Simulation summary

crystal, symmetry, system, functional, result
IrCu, P-6m2, +0.75% biaxial strain in the (0001) plane, DFT (r2SCAN), D(E) averaged from about 0.2 eV below to about 0.2 eV above E_F 1.178 states/eV per atom; average band velocity magnitude at E_F 3.004 10⁵ m/s; ΔE vs. the undeformed cell 2.498 meV/atom; half-trace of the in-plane stress tensor (compression negative) 3.758 GPa
Co2 Ir1, "Immm, #71", -, PET-OMat-S (machine-learned potential), volume 11.9 Å³ per atom
Ge3Si3N8, Imm2, -, DFT (r2SCAN), calculated energy band gap 2.57 eV
In4AlP2Sb3, R3m, +0.75% biaxial strain in the (0001) plane, MACE-MPA-0 (machine-learned potential), ΔE vs. the undeformed cell 0.977 meV/atom; half-trace of the in-plane stress tensor (compression negative) 0.681 GPa
Nb1 O4 Sb1, "P-4m2, #115", -, DFT-PBEsol, D(E) averaged from about 0.2 eV below to about 0.2 eV above E_F 0.209 states/eV per atom
RuNbO4, Cmmm, -, PET-OMat-S (machine-learned potential), volume 11.5 Å³ per atom
Mo1 Ta1, "Cmmm, #65", -, LAK, volume 17.5 Å³ per atom
Al2 As1 Sb1, "R3m, #160", [0001]–[1-100] shear strain: +3.6%, HSE06@PBE, calculated minimum direct band gap 1.059 eV